DFT results

r2SCAN+rVV10 gives Y₂SiO₅ (101̄) covered by Mg (101̄1) a smallest cross-interface atomic separation of 2.01 angstrom and an interface dipole of 0.96 eV.